Computed values

KAg₂Cl₃ (Immm, #71)
functional: strained cells' stresses (r²SCAN+rVV10)
longitudinal modulus used as AMSET input: 42 GPa

ZnBe2S3 (Cc)
functional: strained cells' stresses (r²SCAN)
longitudinal modulus used as AMSET input: 164 GPa

TlNbCl6 (R-3), temperature: 300, bands: hse06, carriers: holes, doping: 19
functional: strained cells' stresses (r²SCAN+rVV10)
longitudinal modulus used as AMSET input: 32 GPa

Ca₃TeBr₄ (P3̄m1, #164), temperature: 300, carriers: holes, doping: 19
functional: strained cells' stresses (r²SCAN+D3)
longitudinal modulus used as AMSET input: 33 GPa

Ga₂Al₄O₉ (P3̄c1, #165), temperature: 300, bands: hse06, carriers: holes, doping: 19
functional: strained cells' stresses (r²SCAN)
longitudinal modulus used as AMSET input: 438 GPa

InGa₂AsTe₃ (Cm, #8), temperature: 300, bands: hse06, carriers: holes, doping: 19
functional: strained cells' stresses (r²SCAN+rVV10)
longitudinal modulus used as AMSET input: 70 GPa

Ac2O2Te (I4/mmm), temperature: 300, bands: hse06, carriers: holes, doping: 19
functional: strained cells' stresses (r²SCAN)
longitudinal modulus used as AMSET input: 109 GPa

NaAsTe₂ (R3̄m, #166), temperature: 600, carriers: holes, doping: 19
functional: strained cells' stresses (r²SCAN+rVV10)
longitudinal modulus used as AMSET input: 68 GPa

Hg₂NbCl₇ (Cc, #9), temperature: 300, bands: hse06, carriers: holes, doping: 19
functional: strained cells' stresses (r²SCAN+rVV10)
longitudinal modulus used as AMSET input: 24 GPa

CaSnTe2 (R-3m), temperature: 300, carriers: holes, doping: 19
functional: strained cells' stresses (r²SCAN+rVV10)
longitudinal modulus used as AMSET input: 78 GPa

NaBiTe2 (R-3m), temperature: 600, carriers: holes, doping: 19
functional: strained cells' stresses (r²SCAN+rVV10)
longitudinal modulus used as AMSET input: 58 GPa

LiSrBi (P6₃/mmc, #194), temperature: 600, bands: hse06, carriers: electrons, doping: 19
functional: strained cells' stresses (r²SCAN)
longitudinal modulus used as AMSET input: 68 GPa